Calculations on RbKAuSb in Pmmn, orthorhombic with HSE06 yield a computed band gap of 1.5 eV.
With r2SCAN+rVV10, from the Fermi surface, we obtain for IrPt3Ag4As in Amm2, orthorhombic a ⟨ω_p⟩ of 5.17 eV.